Computed values

A C atom (in C3H7Cl2Si; bonded to 2 H, C and Si) of the adsorbed product of the step O-H* + Si(nPr)Cl3 → O-Si(nPr)Cl2* + HCl on a-SiO2 with OH coverage of 4.1 nm⁻² (areal coverage of 0.69 per square nanometer) was studied in r²SCAN+rVV10 (remark: one small patch, and a learned potential made the glass; the surface is metastable, as it has a lower form; the product may have lower forms), where its d(C–H) equals 1.10 Å, its d(C–C) equals 1.54 Å, its d(C–Si) equals 1.84 Å and its vertical distance above the highest heavy atom of the adsorbate-free surface equals 1.0 Å.

the first intermediate in the aqueous cleavage of the Si-N bond of Si(OH)2-NH in the ring Si(OH)2NH(SiH2NH)3 (a cluster model of silicon nitride) by HF2⁻ (3 further explicit waters, etchant at 1 mol/L, associative path; at this point: adduct) was studied in ωB97M-V/SMD//B3LYP-D4, where its Wiberg bond order between the central Si and the leaving N equals 0.74, its charge of the central Si in Knizia's intrinsic atomic orbital scheme equals 1.80 e, its intrinsic atomic orbital (IAO) charge of the departing nitrogen equals -1.18 e and its Wiberg bond index of the newly formed Si–F bond equals 0.38.

Within RPBE on rescaled PBEsol geometries, the surface step with line direction [1-11] on the (110) plane of cubic RuAl [#221] (unreconstructed, monatomic height) (remark: not checked against measurements; not resolved from the numerical error) is found to have a prefactor A of the repulsive energy per unit length A/w² between steps a distance w apart of -67 meV Å.

The reaction Si-O + H2 → Si-H + H-O of one molecule with one Si-O bond in organosilicate glass (SiCOH) with one methyl group to each Si (modelled as Si22C22O33H66) (at one 1.64 Å bond picked for a low transition state, with the attacked Si bonded to 2 O and 2 C, and the leaving O to 2 Si at an angle of 137° to the bond) was studied in r²SCAN+rVV10 (remark: barely checked against measurements; the glass is a bond-switching model; probably about 0.2 eV too low, to judge by coupled cluster on molecules), where its TS energy (relative to the isolated molecule and bare glass) equals 2.47 eV and its activation energy relative to the molecule's lowest-energy state next to the bond equals 2.47 eV.

Within HSE06, an adatom of Ag on free-standing monolayer 2H-MoSe2 (remark: such sites, shapes and spins missed their lab check) is found to have a M_tot (spin only, q = +1) of 0.0 μB, a shortest Ag–Se interatomic distance at charge +1 of 2.77 Å, a z(Ag) − z(outer atomic plane), charge state q = +1 of 2.01 Å, a Q_B(Ag) at q = +1 of 0.54 e, a M_tot (spin only, q = 0) of 1 μB and a shortest Ag–Se interatomic distance at charge 0 of 2.91 Å.

Within HSE06-D3(BJ)//r²SCAN+rVV10, the etch step (*O)(*Si)(*SiH)SiF + HF(g) + H2O(g) → (*Si)(*SiH)SiF2···*OH + H2O(g) (HF adding across the Si-O back bond, with H2O as the proton's relay; O inserted in one of its back bonds) on Si(100)-(2×1), with one H on each dimer atom (1.18 nm² cell) (remark: r2SCAN+rVV10 missed its lab check on barriers; a better way to the gas may need less) is found to have a max(E_later − E_earlier) over all pairs of states on the reaction pathway, desorption included of 1.33 eV.

gas-phase negative ion formation via e⁻ + SiHFCl → SiHCl⁻ + F was studied in CCSD(T)//ωB97X-D3(BJ) (remark: not checked against measurements), where its 0 K thermochemical threshold energy equals 3.97 eV.

Within r²SCAN + transition-state theory with r²SCAN vibrations, Pt2Al3 [P-3m1] (0.2 at.% excess Al) (remark: this method missed its lab check on diffusion in compounds; a lower path may exist) is found to have an activation energy for net-transport (non-tracer) diffusion of whole formula units along the c axis at 300 °C of 3.60 eV, a log10 D_c of whole formula units (D_c in cm²/s, net transport along c, not tracer) at 100 °C of -49.8, a log10 D_c of whole formula units (D_c in cm²/s, net transport along c, not tracer) at 300 °C of -32.9, a log10 D_c of whole formula units (D_c in cm²/s, net transport along c, not tracer) at 400 °C of -28.2, a pre-exponential factor of the net-transport (non-tracer) diffusion coefficient of whole formula units along the c axis of 0.06 cm²/s and a ΔV* of the net-transport diffusivity of whole formula units (not tracer), along c of 1.15 atomic volumes.